Calculated properties

NbW2Mo3 [Cmmm], (010) surface, 9.5 Å film; GGA-PBEsol; density of electronic states g(E) within roughly 0.2 eV on either side of the Fermi level: 1.459 states/eV per atom